crystal; case; method; remark; result
bare Cu(100); "reaction Hf(NMe2)4 → Hf(NMe2)3* + NMe2* (Hf(NMe2)4 = tetrakis(dimethylamido)hafnium) at a full inhibitor layer of aniline (bound by aniline → C6H6N* + ½ H2; 3.9 per nm²), less one molecule per cell,, 1.01 nm² cell"; optB88-vdW//r²SCAN+rVV10; not checked against measurements; "transition-state energy (relative to the separated reactants) 0.00 eV; activation barrier (from the adsorbed state) 1.33 eV; reaction energy (from the separated reactants to the adsorbed products) -0.46 eV"
bare W(110); "reaction [C4H7O]* + Mo(cht)(CO)3 → [C4H7O]Mo(cht)(CO)2* + CO (Mo(cht)(CO)3 = tricarbonyl(cycloheptatriene)molybdenum) at a full inhibitor layer of butanal (bound by butanal → C4H7O* + ½ H2; 4.0 per nm²), 1.48 nm² cell"; rev-vdW-DF2//r²SCAN+rVV10; "not checked against measurements; a spectator ligand has slipped on or left its metal; an unconfirmed saddle; the top may be a constrained point on the way into the layer"; "transition-state energy (relative to the separated reactants) 2.09 eV; activation barrier (from the adsorbed state) 2.53 eV"